{"formula": "hydroxylated α-cristobalite SiO₂(101) (single silanols, 4.9 OH/nm²)", "case": "band of the antisymmetric Si-O stretch of O bonded to two Si (one mode per cell) at the reacting site before the step O-SiMe3* + SiCl4 → O-SiCl3* + SiMe3Cl (earlier: SiMe3(NMe2) binds at O-H and loses NMe2 as HNMe2), 1.6 nm² cell", "xc": "HSE06-D3(BJ)", "remark": "such values missed their lab check in r2SCAN+rVV10", "harmonic wavenumber [cm-1]": 1108}
{"formula": "hydroxylated monoclinic HfO₂(1̄11) slab carrying 2.3 bridging and 2.3 terminal OH groups per square nanometer", "case": "band of the Hf-O stretch of OH bonded to Hf (one mode per cell) at the reacting site before the step O-H* + O-MoO2Cl* → (O)2MoO2* + HCl (earlier: MoO2Cl2 binds at O-H and loses Cl as HCl), 1.3 nm² cell", "xc": "GGA-PBEsol", "remark": "such values missed their lab check in r2SCAN+rVV10; other bonds also changed, which the equation doesn't show", "harmonic wavenumber [cm-1]": 516}
{"formula": "amorphous InGaZnO₄ with a surface OH density of 6.9 nm⁻²", "case": "band of the Si-Cl stretch of Cl bonded to Si (mixed with the Si-Si stretch of Si bonded to three Cl and Si; the higher in wavenumber of 2 such; one mode per cell) at the reacting site after the step O-Si(SiCl3)Cl2* + H2O → O-Si(SiCl3)Cl(OH)* + HCl (earlier: Si2Cl6 binds at O-H and loses Cl as HCl; SiCl3 = trichlorosilyl), 1.2 nm² cell", "xc": "GGA-PBEsol", "remark": "such values missed their lab check in r2SCAN+rVV10; one small patch, and a learned potential made the glass; another conformer than in r2SCAN+rVV10; the product may have lower forms", "harmonic wavenumber [cm-1]": 590}
{"formula": "β-Si3N4(0001) with 6.0 NH2 and 6.0 NH per nm²", "case": "band of the rock of CH3 bonded to N (the 3rd highest in wavenumber of 3 such; 2 modes per cell) at the reacting site after the step N-Hf(NH2)(NMe2)2* + NH3 → N-Hf(NH2)2(NMe2)* + HNMe2 (earlier: Hf(NMe2)4 binds at N-H and loses NMe2 as HNMe2, then NH3 replaces the grafted group's NMe2 with NH2, releasing HNMe2), 1.5 nm² cell", "xc": "r2SCAN+rVV10", "remark": "such values missed their lab check in r2SCAN+rVV10; the product may have lower forms", "harmonic wavenumber (intensity-weighted mean) [cm-1]": 1085, "harmonic wavenumber with D in place of H [cm-1]": 833}